At the PBEsol+DMFT level, Ti2PdNi3Al2 (#156) (-2% [1-100] uniaxial strain) shows a highest long-lived on-site d-electron moment in the paramagnetic (PM) phase of 0.137 μB, a largest unscreened (instantaneous) d-shell local moment of 1.621 μB and a mass enhancement m*/m of 1.178.
According to r2SCAN-L, Na3SbTe4 (#65) (remark: doubtful: it includes the strain energy of another functional's geometry) has a heat of formation of -0.57 eV/atom.
According to PBEsol, Ag2CuAl (#123) (cell parameters taken from Ni2CuAl) has an elastic tensor component C13 of 438.6 GPa, an elastic tensor component C33 of 465.8 GPa, an elastic tensor component C44 of 211.3 GPa, a Poisson's ratio ν_H in the Hill approximation of 0.396, a v_L (polycrystal) of 7.186 km s⁻¹ and a polycrystalline transverse sound velocity of 2.985 km s⁻¹.
According to HSE06, TlYbO2 (#166) (remark: 4f levels left out) has a calculated E_g (direct) of 2.186 eV.
At the PET-MAD-S 1.6 (machine-learned potential) level, InGaAlSb3 (#107) shows a mean atomic volume of 26.9 Å³ per atom.
According to r2SCAN-L, CuSbTe (#31) has a density of states within about 0.2 eV of the Fermi energy of 0.383 states/eV per atom.
At the HSE06 level, NiCo6In (#123) shows a net magnetic moment μ of 1.43 Bohr magnetons per atom.
According to PET-OMat-S (machine-learned potential), AuInSTe (#160) has an elastic tensor component C44 of 7.56 GPa, a Poisson's ratio ν_H in the Hill approximation of 0.430, a v_L (polycrystal) of 2.913 km s⁻¹, a polycrystalline transverse sound velocity of 1.018 km s⁻¹ and an elastic Debye temperature θ_D of 110.7 K.